Calculated properties

crystal, space group, case, method, remark, result
reaction Ti(CH3)Cp2* → TiCp2* + CH3* on Si-terminated C54-TiSi2(111), -, -, rev-vdW-DF2, this method puts whole depositions too far uphill, reaction energy at infinite separation of the adsorbed species -0.18 eV
tetragonal V8N, #136, r2SCAN structure, r2SCAN + Boltzmann transport with a constant mean free path, this method missed its lab check; so anisotropic that a polycrystal's value can lie far from the mean, apparent carrier concentration from the magnitude of the mean Hall coefficient at 295 K 3.45 ×10²² cm⁻³; Hall mobility per nanometre of carrier mean free path (T = 295 K) 1.91 cm²/(V s)
reaction Rh(C2H4)2(acac)(g) + 9/2 CH3CH(CH3)OH(g) → Rh(s) + Hacac(g) + 9/2 CH3C(CH3)O(g) + 4 CH4(g), -, "Hacac: acetylacetone (enol), acac: acetylacetonate", CCSD(T) with measured sublimation enthalpies, -, enthalpy of reaction at 298 K -1.67 eV
hexagonal Si, #194, "T2 (I3) stacking fault on (0001), repeated every 51 Å", HSE06 on r2SCAN geometries, a shift away from the gap comes only from the repetition, calculated band-gap shrinkage -0.022 eV; valence-band offset relative to the perfect crystal (positive when the edge is higher) -0.021 eV; conduction band offset relative to the perfect crystal (positive upward) 0.001 eV
gas-phase dissociation SbCl2(NHMe) → SbCl(NHMe) + Cl, -, -, r2SCAN-D4//ωB97X-D3(BJ), not checked against measurements, bond dissociation energy D_0 3.51 eV
amorphous Al2O3 surface with OH at an areal density of 7.2 nm⁻², -, "C atom (bonded to 3 H and Al; one of 3 alike) of intact adsorbed AlMe3, coverage 0.90 per nm²", r2SCAN+rVV10, "one small patch, and a learned potential made the glass; the surface is metastable, as it has a lower form; at best metastable, as a reacted form is lower; a bond of the surface opens", "shortest C–H bond length 1.09 Å; longest C–H bond length 1.10 Å; C-Al bond distance 1.99 Å; height along the surface normal, measured from the adsorbate-free slab's topmost heavy atom 1.7 Å"
CH3 adsorbed on Ru(0001) precovered with 1.3 (EtCp) per nm², -, 1.59 nm² cell, rev-vdW-DF2, -, "d_min(C–Ru), adsorbate C to surface Ru 2.29 Å; d_max(C-H) within the adsorbate 1.13 Å"
bulk Ga2O3 crystal, C2/m, etch reaction 1/2 Ga2O3(s) + 3 HCl(g) + 2 PMe3(g) → GaCl3(PMe3)2(g) + 1.5 H2O(g), RPBE//r2SCAN+rVV10, only r2SCAN+rVV10 has a lab check's verdict, overall reaction energy per removed atom -2.33 eV
C11b WSi2(110) / 4 atomic planes of hcp Ru(0001) / C11b WSi2(110) junction, -, "listed from the bottom up, matched at 1:3:1 surface cells, strained by up to 2.5%, close-packed rows parallel", r2SCAN, an idealized interface; a lower structure may exist, interlayer spacing (between the lower WSi2 and the Ru) 2.17 Å; shortest Si–Ru bond length across the WSi2(bottom)/Ru interface 2.35 Å; shortest W–Ru bond length across the WSi2(bottom)/Ru interface 2.69 Å
"α-quartz SiO2(0001) with an initial geminal silanol density of 9.7 OH nm⁻², following HF adsorption at 5.6 nm⁻²", -, 1.44 nm² cell, r2SCAN+rVV10, -, "N_broken (back bonds, per cell) 0.0"
wurtzite GaN, -, "arsenic-on-nitrogen substitution paired with a vacant nitrogen site (AsN–VN), charge -1, atom: N with 4 Ga at 1.89 to 2.00 Å, 3.4 Å from the defect", HSE06 ΔSCF on r2SCAN geometries, such values missed their lab check, binding-energy shift of the N 1s photoemission peak from its position in the defect-free material -0.88 eV
amorphous HfO2 with 6.7 OH per nm², -, "reaction O-H* + Hf(NMe2)4 → O-Hf(NMe2)3* + HNMe2 (Hf(NMe2)4 = tetrakis(dimethylamido)hafnium) at a full inhibitor layer of butylamine (bound by BuNH2 + OH* → C4H10N* + H2O; 4.2 per nm²), less one molecule per cell,, 1.19 nm² cell", r2SCAN+rVV10, not checked against measurements; one patch of a glass that a learned potential made; the separated products may be too high, "ΔE, separated reactants → separated products -1.01 eV"
Si substituting for Mo at the coincidence interface of tetragonal MoSi2(110) with Si-terminated 3C-SiC(111), -, "substituting for Mo 1.3 Å from the interface plane, one antisite atom per 0.71 nm², matched at 4:9 surface cells, rotated by 0.1°, SiC strained by -2% and -2.3%", r2SCAN, "not checked against measurements; an idealized interface, with no sites tried inside the SiC", "bulk-to-segregation-site energy difference for the solute, substitutional in bulk MoSi2 as reference (negative = exothermic segregation) -3.11 eV"
yttrium adatom on a free-standing trigonal-prismatic (2H) MoSe2 monolayer, -, -, r2SCAN+rVV10, the same atoms are lower as another defect; not checked against measurements, binding energy of the free neutral atom to the sheet (positive if bound) 2.17 eV
"AlN(10-10), with one NH2 on each top Al and one H on each top N", -, "band of the N-H stretch of weakly hydrogen-bonded NH bonded to three Al (one mode per cell) at the reacting site before the step N-H* + MoO2Cl2 → N-MoO2Cl* + HCl, 0.9 nm² cell", rev-vdW-DF2, not checked against measurements, infrared intensity per cell for polarization perpendicular to the surface 18 km/mol
gas-phase reaction Li(allyl) → Li + allyl, -, -, PBE0-D3(BJ), not checked against measurements, bond-breaking enthalpy at 298 K 199.9 kJ mol⁻¹; reaction entropy at 298 K and 1 bar 120 J/(mol K)